Simulation summary

transition-state theory on HSE06-D3(BJ)//r²SCAN+rVV10 run on AlN(0001), with NH2 on three in four of the top Al atoms and NH3 on the rest, carrying the product of N-H* + MoCp2H2 → N-MoH2(C5H5)* + CpH, reaction MoH2(C5H5)* + H2 → MoH3* + CpH, surface cell area 1.00 nm², p = 10 Pa (remark: not checked against measurements; a higher saddle may lie on the way; a spin crossing wasn't calculated; the polar slab has an unscreened field; the precursor's own reaction is doubtful) finished: Arrhenius activation energy of the reaction from the adsorbed state at 250 °C = 1.34 eV, log10(k/s⁻¹) from the adsorbed state at 250 °C = -3.0, lg(k_rev/s⁻¹), T = 250 °C = 0.7, base-10 logarithm of the per-site forward rate in s⁻¹ at 250 °C, assuming no reverse reaction = -10.7
r²SCAN+rVV10 run on amorphous RuO₂ film on Ru(0001) bearing 3.8 OH/nm² (model of the native oxide on Ru), reaction O-H* + Ru(EtCp)2 → O-Ru(EtCp)* + EtCpH (Ru(EtCp)2 = bis(ethylcyclopentadienyl)ruthenium) at a full inhibitor layer of acetic acid (bound by AcOH + OH* → C2H3O2* + H2O; 3.8 per nm²), less one molecule per cell,, 1.57 nm² supercell (remark: not checked against measurements; one patch of a glass that a learned potential made; the reference layer relaxed to a lower form) finished: energy of the transition state with respect to the separated reactants = 1.13 eV, E_a from the adsorbed state = 2.13 eV, TS energy on the inhibited surface relative to that on the uninhibited surface, each at its best site = 0.85 eV, reaction energy before product desorption, relative to the separated reactants = 0.15 eV, reaction energy from the separated reactants to the separated products = 1.16 eV